Calculated properties

Within rev-vdW-DF2, the band of the O-H stretch of OH bonded to two Hf (4 modes per cell) on HfO2(001) (monoclinic, hydroxylated, 7.6 bridging OH/nm²) (1.1 nm² cell) (remark: such values missed their lab check in r2SCAN+rVV10) is found to have a mean harmonic wavenumber weighted by IR intensity of 3699 1/cm.
Within rev-vdW-DF2, the band of the bend of CH bonded to two C and Ir (the 4th highest in wavenumber of 5 such; 2 modes per cell) at the reacting site after the step O-H* + Ir(MeCp)(chd) → O-Ir(chd)* + MeCpH (chd = 1,3-cyclohexadiene) on α-cristobalite SiO2(101) with a single-silanol density of 4.9 nm⁻² (1.6 nm² cell) (remark: such values missed their lab check in r2SCAN+rVV10; the product may have lower forms) is found to have a mean harmonic wavenumber weighted by IR intensity of 867 1/cm.
The band of the bend of IrH bonded to 9 Ir (the lower in wavenumber of 2 such; one mode per cell) at the reacting site after the step Pt(MeCp)Me3 → C9H15Pt* + H* (Pt(MeCp)Me3 dissociates at a C-H bond of the ring's methyl) on Ir(111)-(2×2)-O (fcc hollow, 1/4 ML) (1.0 nm² cell) was studied in rev-vdW-DF2 (remark: such values missed their lab check in r2SCAN+rVV10; the product may have lower forms), where its ω_harm equals 464 1/cm.
Within rev-vdW-DF2, the band of the rock of NH2 bonded to Si (4 modes per cell) at the reacting site before the step Ru(chd)(CO)3 → Ru(chd)(CO)2* + CO (chd = 1,3-cyclohexadiene) on β-Si3N4(0001) (NH2: 6.0 nm⁻², NH: 6.0 nm⁻²) (1.5 nm² cell) (remark: such values missed their lab check in r2SCAN+rVV10; less sure, as it couples to atoms that were held) is found to have a mean harmonic wavenumber weighted by IR intensity of 869 1/cm.
B on Al's site next to Ca on Al's site in wurtzite AlN [P63mc] (charge -1, Cs symmetry, local vibrational mode: the 3rd highest of 3, mostly of atoms other than the defect's B, in a phonon gap) was studied in RPBE at r2SCAN's lattice (remark: its lab check passed, but had no case like this), where its harmonic vibrational wavenumber equals 602 1/cm.
An O–O defect pair (O_P–O_P) in zinc-blende InP [F-43m] (charge +2, C2v symmetry, local vibrational mode: the 2nd highest of 6, shared by the defect's O and O) was studied in HSE06 at r2SCAN's lattice (remark: the structure may be metastable in r2SCAN), where its ω_harm (64-site cell, 1 k-point) equals 401 1/cm.
The band of the bend of SiH bonded to Ge and two Si (2 modes per cell) beside the reacting site before the step SiHCl3(g) → SiHCl2* + Cl* (at two bonded surface atoms (bare Ge and bare Ge)) on otherwise hydrogen-terminated Si(110) surface (1.3 nm² cell) was studied in GGA-PBEsol, where its mean harmonic wavenumber weighted by IR intensity equals 581 1/cm.
A H–B defect pair (H_i–B_Ga) in zinc-blende GaAs (charge +1, Cs symmetry, local vibrational mode: the 5th highest of 6, shared by the defect's B and H) was studied in r²SCAN (remark: the structure may be metastable in r2SCAN), where its harmonic vibrational wavenumber equals 471 1/cm, its harmonic wavenumber with deuterium substituted for the hydrogen atom of the defect equals 387 1/cm and its harmonic vibrational frequency with the defect's ¹¹B replaced by ¹⁰B equals 484 1/cm.
A C–C defect pair (C_Al–C_Al) in alpha-Al2O3 [R-3c] (charge +4, Ci symmetry, local vibrational mode: the 5th highest of 6, mostly of atoms other than the defect's C and C) was studied in r²SCAN (remark: its lab check passed, but had no case like this), where its harmonic vibrational wavenumber equals 1039 1/cm and its ω_harm (both defect ¹²C → ¹³C) equals 1038 1/cm.
Within GGA-PBEsol, a H–Cl defect pair (H_i–Cl_S) in 2H-MoS2 (2H polytype, at the measured lattice, charge -1, Cs symmetry, local vibrational mode: the 3rd highest of 4) is found to have an ω_harm (72-site cell, 1 k-point) of 768 1/cm.
Within r2SCAN+rVV10, the band of the up-and-down vibration of H bonded to three Rh (2 modes per cell) at the reacting site after the step H2 → H* + H* (H2 dissociates at a bond to H) on adsorbate-free Rh(111) (1.0 nm² cell) (remark: such values missed their lab check in r2SCAN+rVV10; the product may have lower forms) is found to have a mean harmonic wavenumber weighted by IR intensity of 1126 1/cm and a harmonic frequency ω of the deuterated analog (D for H) of 796 1/cm.
A vacancy–Al defect pair (v_O–Al_La) in A-La2O3 (charge +2, at a 6-fold site of O, 4-fold site of O and a 4-fold site of O, C1 symmetry, local vibrational mode: the 3rd highest of 4, mainly a stretch of O-Al) was studied in r²SCAN (remark: its lab check passed, but had no case like this), where its harmonic vibrational wavenumber equals 635 1/cm and its ¹⁸O-labelled mode wavenumber in the harmonic approximation (label replacing one ¹⁶O at 1.81 Å from the Al of the defect) equals 620 1/cm.